Simulation summary

## monoclinic TiSiC2 (space group Cm), Sb atom occupying a Si lattice site (Sb_Si) (site 4 of 5), 20% Sb
r2SCAN results
remark: doubtful: the moment doesn't fit the electron count, so bands are partly filled on this k-mesh
theoretical largest E_g near the Fermi energy: 0.779 eV
theoretical HOMO-LUMO energy gap ΔE_HL: 0.000 eV

## trigonal MgZn2Si3N6 (space group P31m)
r2SCAN+D3(BJ)-ATM results
static dielectric constant ε_0: 9.3

## (010) monoclinic Ti2SiGe surface (space group C2/m), 3.7 Å film
PBE results
WF: 3.82 eV

## Bi2Br5Cl, nanosheet
PBEsol results
remark: doubtful: the cell and its end members may not have kept one structure
mixing energy relative to isostructural BiBr3 and BiCl3 sheets: 0.542 meV per atom

## ZrSn2SeS5, sheet
PBE results
remark: doubtful: it includes the strain energy of another functional's geometry
mixing energy relative to isostructural ZrSn2S6 and ZrSn2Se6 sheets: -6.504 meV per atom

## Hf2ZrSSe5 (space group Cm), sheet, 1 layer
PET-OMAD-S+D3(BJ) (machine-learned potential) results
enthalpy of formation: -1.20 eV atom⁻¹

## hexagonal Ge3Si3N8 (space group P-6), neutral Si-on-Ge antisite (Si_Ge), 28-atom cell, from the pure elements
LAK results
remark: doubtful: it includes the strain energy of another functional's geometry
formation energy: -2.54 eV

## monoclinic SnPtS2Se2 (space group C2/m), nanosheet, 1 layer
SevenNet-0+D3(BJ) (machine-learned potential) results
enthalpy of formation: -0.29 eV atom⁻¹

## (10-10) trigonal HfZr2N3 surface (space group P-3m1), 11.1 Å film
PBEsol results
WF: 3.84 eV

## hexagonal TiSi2C3 (space group P63mc), N atom occupying a C lattice site (N_C) (next to 4 Si), 16.7% N
r2SCAN results
remark: doubtful: the moment doesn't fit the electron count, so bands are partly filled on this k-mesh
M_tot per cell: 0.712 μB
maximum site-projected spin moment: 0.302 μB

## GeBi2Te4, nanosheet, under +3% of biaxial strain in its plane
LDA results
remark: doubtful
WF: 4.99 eV

## trigonal Cd2PI (space group P3m1), neutral interstitial P (P_i), 36-atom cell, from the pure elements
PBEsol results
formation energy: 1.27 eV

## monoclinic Ge3Si (space group C2/m), P atom occupying a Si lattice site (P_Si), 1 in 12
r2SCAN results
a-axis length: 13.13 Å
b: 3.991 Å
length of lattice vector c: 6.857 Å
avg. dopant–NN distance (4 neighbors): 2.403 Å
relative change in volume per atom: 0.235 %

## monoclinic Pb3SnI8 (space group P2/m), nanosheet, 1 layer
r2SCAN+D3(BJ) results
valence band maximum below the vacuum level: 6.19 eV

## tetragonal B3P2As (space group I-4m2), neutral B vacancy (V_B) (next to 4 P), 30-atom cell
r2SCAN results
mean outward displacement of first-shell atoms from the defect site: 0.042 Å
maximum change in position of a host atom: 0.060 Å

## TiSn4S10, nanosheet
HSE06 results
CBM depth below vacuum: 5.53 eV